Formula & Symmetry & System & Functional & Surface energy γ [J m-2] \\
\hline
Rh16Pt7Ge & Cm & (11-2) surface & DFT (r2SCAN) & 2.3 \\